DFT results

HfSi(100) (space group Pnma, No. 62), outer planes as cut: Hf/Si/Si/Hf at depths of 0.0/0.9/1.5/2.4 Å, axes: 6.9 × 3.8 × 5.2 Å by RPBE//rev-vdW-DF2 (remark: not checked against measurements) -> WF 2.7 eV
amorphous In-Ga-Zn oxide (In:Ga:Zn = 2:1:2), Zn atom (bonded to 4 O; 3.30 Å from the defect) at interstitial H (charge -1; as H on metal; nearest metals In at 1.9 Å, In at 2.0 Å, Zn at 3.1 Å, Zn at 3.3 Å and Zn at 3.5 Å) by r2SCAN (remark: not checked against measurements; a learned potential made the glass; usually not the lowest form at this charge; includes a lasting rearrangement of the glass; without the cell's charged background, about 0.2 eV higher per unit of positive charge; with the core hole its sign may differ) -> initial-state chemical shift of the Zn 1s binding energy from its mean in the defect-free film 0.08 eV, Zn 1s binding energy shift in the initial-state approximation, relative to the same atom without the defect 0.03 eV
pre-reaction complex of the gas-phase protolysis WF6 + (CH3)3CNH2 → W((CH3)3CNH)F5 + HF, in the singlet electronic state by ωB97X-D3(BJ) -> tungsten–fluorine distance for the bond that the reaction cleaves 1.88 Å, Mayer bond order (MBO) of the W–F bond cleaved during the reaction 0.98, hydrogen–nitrogen distance for the bond that the reaction cleaves 1.02 Å, Mayer bond order (MBO) of the H–N bond cleaved during the reaction 0.95, separation of the tungsten and nitrogen atoms between which the reaction forms a bond 2.29 Å, Mayer bond order (MBO) of the W–N bond created during the reaction 0.52
amorphous In-Ga-Zn oxide (In:Ga:Zn = 2:1:1), hydroxyl's O at an O vacancy holding two H (charge +2) by LAK on r²SCAN geometries (remark: such values missed their lab check; a learned potential made the glass; some sites include a lasting rearrangement of the glass) -> average magnitude of C_Q = e²qQ/h for ¹⁷O across 7 sites 5.98 MHz, lower end of the range of ¹⁷O C_Q magnitudes across 7 sites 4.94 MHz, maximum magnitude of the ¹⁷O quadrupolar coupling constant C_Q over 7 sites 7.03 MHz, 1σ spread in the magnitude of C_Q(¹⁷O) across 7 sites 0.71 MHz
α-cristobalite SiO2(101) with 4.9 single Si-OH groups per nm², reaction O-SiMe2(NMe2)* → O-SiHMe2* + MeN=CH2 (β-hydride elimination; following O-H* + SiMe2(NMe2)2 → O-SiMe2(NMe2)* + HNMe2; the grafted Si is bonded to one O of the surface), 1.63 nm² slab cell by RPBE//r²SCAN+rVV10 (remark: not checked against measurements) -> forward activation energy 3.44 eV, reverse reaction barrier relative to the adsorbed product state 1.83 eV
wurtzite BeO (space group P63mc), B on Be's site, charge -1, B relaxed off the site by PBEsol -> interatomic distance between B and the 4th nearest of the oxygen atoms neighboring it or its starting position 2.66 Å, B–O stretching force constant for the 4th nearest O among the neighbors of B and of its initial site -1.0 eV/Å²
bare Rh(111), C atom (bonded to 3 F and C; C-F 1.34 to 1.35 Å, C-C 1.51 Å) of intact adsorbed hexafluoroacetylacetone (enol), coverage 1.01 per nm² by RPBE ΔSCF on r²SCAN+rVV10 geometries (remark: not checked against measurements) -> core-level C 1s binding-energy shift (relative to C bonded to 3 F and C in gaseous Hhfac, 1.34, 1.34, 1.34 and 1.52 Å from its heavy neighbours, after adding the adsorbate-free surface's work function) -2.39 eV
Al (space group Fm-3m, No. 225), unsupported (111) film with a thickness of 0.23 nm, made, 1 atom thick, at 300 K, current in the [1-21] direction by RPBE on rescaled r²SCAN geometries (remark: not checked against measurements) -> ballistic conductance per unit width G/W 6.45 G₀/nm, Sharvin conductance per unit area 2.13 ×10¹⁵ S/m², ballistic G/A as a fraction of the bulk value 1.44, σ/σ_bulk in the constant relaxation time approximation with τ = τ_bulk 1.31
clean m-ZrO2(-111), surface Zr atom (bonded to 7 O, and to F of the adsorbate; 1.6 Å below the adsorbate-free surface's top heavy atom) beside reacted SiF4 (split into F3Si (on O and Zr) and F (on Zr)), θ = 0.75 nm⁻² by PBEsol ΔSCF on r²SCAN+rVV10 geometries (remark: its lab check passed, but had no case like this; its calibration, in a metal, may not carry over; other products may be lower; less sure for a transition metal in a compound) -> Zr 3d5/2 core-level binding energy (CLBE, from the surface's pre-adsorption vacuum level, aligned to one measured peak) 186.67 eV
amorphous 2:2:1 indium-gallium-zinc oxide, Zn atom (with a share of the trapped electrons; neighbours O at 1.92, 1.96 and 2.33 Å; nearest metal In at 2.61 Å; 2.41 Å from the defect) at interstitial H (charge -1; as a hydroxyl; nearest metals Zn at 2.4 Å, In at 2.7 Å, In at 2.8 Å, Ga at 2.9 Å and In at 3.1 Å) by LAK on r²SCAN geometries (remark: such values missed their lab check; a learned potential made the glass; metals trap two of the electrons, and in HSE06 such forms are almost never as stable as charge +1) -> nuclear quadrupole coupling constant C_Q of ⁶⁷Zn 32.9 MHz, electric field gradient asymmetry parameter 0.34
amorphous 1:1:4 indium-gallium-zinc oxide, In atom (bonded to 5 O; 3.17 Å from the defect) at interstitial H (charge -1; as a hydroxyl; nearest metals Zn at 2.4 Å, Zn at 2.5 Å, Ga at 2.5 Å, Ga at 2.8 Å and In at 3.2 Å) by LAK on r²SCAN geometries (remark: such values missed their lab check, which had only other elements; a learned potential made the glass; it may ionize in a larger cell; metals trap two of the electrons, and in HSE06 such forms are almost never as stable as charge +1; includes a lasting rearrangement of the glass) -> ¹¹⁵In C_Q 158 MHz
amorphous GaZnO_x (Ga/Zn = 5/1), O atom (bonded to 3 Ga; 3.06 Å from the defect) at interstitial H (charge -1; as H on metal; nearest metals Ga at 1.6 Å, Ga at 2.4 Å, Ga at 2.9 Å, Ga at 3.0 Å and Zn at 3.1 Å) by HSE06 on r²SCAN geometries (remark: such values missed their lab check; a learned potential made the glass; usually not the lowest form at this charge) -> ¹⁷O quadrupolar coupling constant C_Q 3.07 MHz